Simulation summary

K4Pa3UN8 (R-3m) by r2SCAN -> magnetization M 0.0 μB/atom
Fe12NiGe3 (Pm-3m) by r2SCAN -> magnetization M 2.0 μB/atom
Ta6Mo5Cr (Immm) by r2SCAN -> magnetization M 0.0 μB/atom
Cu3SnBr2F6 (C2/m) by r²SCAN+U -> magnetization M 0.1 μB/atom
La2ScRh4Sb3 (P-4m2) by r2SCAN -> magnetization M 0.0 μB/atom
Sc6CoRu (I4/mmm) by r2SCAN -> magnetization M 0.4 μB/atom
Hg2CrF8 (C2/m) by r²SCAN+U+rVV10 -> magnetization M 0.2 μB/atom
La2RhRuO8 (P-1) by r2SCAN -> magnetization M 0.0 μB/atom